Computed values

Calculations on CrSe₃O₉ [#9] with r²SCAN yield a hull distance of 73 meV/atom, a cohesive energy (E_coh) of 3.75 eV per atom and a crystal density of 3.77 g/cc.
Calculations on Lu3Au3Sb4 [I-43d] with r²SCAN yield a hull distance of 0.0 meV/atom, a cohesive energy (E_coh) of 4.13 eV per atom, a crystal density of 11.34 g/cc and a formation energy E_f calculated with spin–orbit coupling (SOC) of -0.807 eV per atom.